Calculated properties

Formula	Symmetry	Case	Method	Remark	Change in the relaxed work of separation per Ca atom (its segregation energy from the crystal to the new surface, negative if it embrittles) [eV]	Relative change in the relaxed work of separation (from the pure crystal's) [%]
molybdenum	Im-3m	(100) cleavage through a layer of substitutional Ca on Mo sites, 2.52 Ca atoms/nm² (1 per 4 primitive surface cells), charge-neutral supercell, cleaved between atomic layers 1.58 Å apart	PBEsol on rescaled r2SCAN geometries	the same calculation in r2SCAN missed its lab check; may be of another magnetic state	-4.52	-26.1